First-principles data

an isolated pair of neutral B and F atoms, lowest electronic state found, head-on collision, by centre-of-mass energy / scalar-relativistic CCSD(T) (remark: not checked against measurements) / r_min at 1000 eV: 0.2102 angstrom / r_min at 3000 eV: 0.113 angstrom